According to r2SCAN, RbNaCdO2 in C2/m has a volume of 17.8 Å³/atom.
According to rSCAN, TaWRu3Co3 in P4mm has a volume of 12.9 Å³/atom.